Computed values

A free-standing (001) slab, 1.07 nm thick, of TiSi2 [No. 70] (a < b < c, 5 atomic layers thick, ordered Cl adlayer on the top surface at 5.1 atoms/nm²) was studied in PBEsol on rescaled r2SCAN geometries (remark: this method missed its lab check on elements' work functions), where its average work function of the top and bottom surfaces equals 4.62 eV.
A free-standing [2-1-10] NW (diameter 1.6 nm) of Al3Ir [No. 194] (56 atoms/cell, cell formula Al42Ir14) was studied in PBEsol on rescaled r2SCAN geometries (remark: this method missed its lab check on elements' work functions; partly reconstructed from the ideal cut), where its work function equals 4.12 eV.
A free-standing (10-11) slab, 1.13 nm thick, of TaSi2 [No. 180] (29 atomic planes thick, silicon outermost on each side, initially 0.67 Å from the silicon plane beneath) was studied in PBEsol on rescaled r2SCAN geometries (remark: this method missed its lab check on elements' work functions), where its work function equals 5.13 eV.
the clean Ir(100) surface after uptake of 10.2 I atoms/nm² (1.18 nm² slab cell) was studied in rev-vdW-DF2//r2SCAN+rVV10 (remark: a rebuilt layer, which a real surface needn't reach; r2SCAN+rVV10 missed its lab check on level shifts), where its work function equals 5.89 eV and its work function shift with respect to the unmodified surface equals 0.08 eV.
A free-standing 0.73 nm thick (100) film of PtAl [P213] (6 atomic layers, both faces Al/Pt-terminated and cut 0.92 Å above the next Al/Pt layer, with 4.2 F atoms/nm² adsorbed in an ordered layer on the top face) was studied in PBEsol on rescaled r2SCAN geometries (remark: this method missed its lab check on elements' work functions), where its average work function of the top and bottom surfaces equals 5.59 eV.
Within rev-vdW-DF2//r2SCAN+rVV10, initially bare Ag(111), after adsorbing 10.4 Br per nm² (0.86 nm² cell) (remark: a rebuilt layer, which a real surface needn't reach; r2SCAN+rVV10 missed its lab check on level shifts) is found to have a work function of 6.17 eV and a work function shift with respect to the unmodified surface of 1.44 eV.